{"formula": "MoNiAs", "sg": "P-62m", "case": "(10-10) surface, 20.6 Å film", "xc": "r²SCAN", "surface energy per unit area [J/m^2]": 1.80}
{"formula": "LaPtPdIn (11-20)", "sg": "No. 187", "case": "6.9 Å thin film", "xc": "r²SCAN", "work function φ [eV]": 3.48}
{"formula": "HfTaV2S8", "sg": "No. 10", "case": "free-standing 2D crystal, 1 monolayer", "xc": "HSE06+D3(BJ)", "largest on-site spin moment [Bohr magnetons]": 1.626}
{"formula": "TiTa2VC3", "sg": "R3m", "case": "Si substituting for C (next to 3 Ta and 3 V), 1 in 12", "xc": "r2SCAN+rVV10", "substitution energy E_sub [eV]": 2.11}
{"formula": "PtNi2Cu3Al6", "sg": "P4mm", "case": "Co substituting for Ni (site 1 of 2), 1 in 8", "xc": "r2SCAN+rVV10", "density of states N(E) averaged over approximately E_F ± 0.4 eV [states/eV per atom]": 0.264}
{"formula": "HgS", "sg": "P42/mnm", "case": "(001) surface, 12.5 Å film", "measured": "HgS (phase not stated): ionisation energy 5.9 eV (photoelectric threshold)", "xc": "HSE", "E_vac − E_VBM [eV]": 6.25}
{"formula": "VWMoMn", "sg": "No. 216", "case": "point defect Sb(V), 1 in every 8 substituted", "xc": "r²SCAN", "remark": "doubtful: the cells may be in different spin or electronic states, so their differences needn't come from the stated change", "a [Å]": 6.167, "mean dopant–neighbour distance over the 8 closest atoms [Å]": 2.737, "change in cell volume per atom [%]": 6.438}
{"formula": "KCuS", "sg": "Pnma", "case": "I substituting for S, 1 in 8", "xc": "r2SCAN+D3(BJ)-ATM", "substitution energy E_sub [eV]": 1.91}
{"formula": "In3GaSeS3", "sg": "Pm", "case": "Pb substituting for In (next to 1 In and 3 S), 1 in 12", "xc": "r2SCAN+rVV10", "substitution energy E_sub [eV]": 1.36}
{"formula": "AgCu2", "sg": "No. 151", "xc": "EAM (force field)", "atomic volume [Å³/atom]": 13.8}
{"formula": "Ru2Co2NiAl5", "case": "(11-20) thin film, ~8 Å thick, indexed on the ordered crystal's axes, outermost Al replaced by Ga", "xc": "HSE", "work function φ [eV]": 4.74}
{"formula": "Hf2GaC", "sg": "No. 194", "case": "point defect In(Ga), 1 in every 8 substituted", "xc": "HISS", "density of states N(E) averaged over approximately E_F ± 0.4 eV [states/eV per atom]": 0.225}
{"formula": "Ca2HFCl2", "sg": "No. 115", "xc": "HSE06+D3(BJ)", "arithmetic mean of the Voigt and Reuss shear moduli [GPa]": 32.63, "Young's modulus (Voigt–Reuss–Hill average) [GPa]": 82.24, "c11 [GPa]": 107.3, "c12 [GPa]": 31.41, "c13 [GPa]": 43.45, "c33 [GPa]": 69.40}
{"formula": "Zr4BTe4", "sg": "C2/m", "xc": "r²SCAN", "a [Å]": 13.59, "lattice constant b [Å]": 3.825, "length of lattice vector c [Å]": 10.01}
{"formula": "Hf2MnRh", "sg": "P4/mmm", "xc": "optB88-vdW", "density of states N(E) averaged over approximately E_F ± 0.2 eV [states/eV per atom]": 0.257}
{"formula": "LaY4Au5", "sg": "P4/mmm", "case": "(110) surface, 5.0 Å film", "xc": "HSE", "calculated band gap [eV]": 0.00}
{"formula": "La3Ga3Al", "sg": "P-1", "case": "neutral Al-on-Ga antisite (next to 1 Al and 1 Ga), 28-atom cell, from the pure elements", "xc": "MACE-MPA-0 (machine-learned potential)", "formation energy [eV]": 0.50}
{"formula": "γ-InSe", "sg": "R3m", "case": "Be substituting for In (site 1 of 2), 1 in 14", "xc": "MACE-MPA-0+D3(BJ) (machine-learned potential)", "substitution energy E_sub [eV]": 0.64}
{"formula": "Mg3SSe2 (100)", "sg": "No. 71", "case": "9.5 Å thin film", "xc": "GGA-PBEsol", "conduction band minimum below the vacuum level [eV]": 3.88}
{"formula": "Ta2Ni3Zn", "sg": "No. 194", "case": "point defect Mo(Ta), 1 in every 12 substituted", "xc": "r²SCAN", "substitution energy E_sub [eV]": 0.36}
{"formula": "Zr4CoGa (110)", "sg": "No. 124", "case": "9.2 Å thin film", "xc": "HSE12s", "density of states N(E) averaged over approximately E_F ± 0.2 eV [states/eV per atom]": 0.906}
{"formula": "La3AgSnS7", "sg": "No. 173", "case": "point defect I(S) (site 3 of 3), 1 in every 28 substituted", "xc": "r²SCAN", "remark": "doubtful", "net spin magnetization integrated over the cell [Bohr magnetons]": 1}
{"formula": "TaW2Mo5", "sg": "No. 139", "case": "vanadium substituting for W, 1 in every 8 substituted", "xc": "HSE", "density of states N(E) averaged over approximately E_F ± 0.4 eV [states/eV per atom]": 0.380}
{"formula": "In3Al2As4Sb (100)", "sg": "No. 44", "case": "8.5 Å thin film", "xc": "HSE", "surface energy per unit area [J/m^2]": 0.56}